Simulation summary

r2SCAN meta-GGA gives Ba2TiOS3 [Immm] a calculated density of 4.561 g/cm³, a mean nearest-neighbor separation of 2.518 Å, an a-axis lattice constant of 3.986 Å, a b of 4.931 Å, a unit-cell parameter c of 16.11 Å and a mean bond length between the Ti site and its 2 nearest neighbours of 1.993 Å.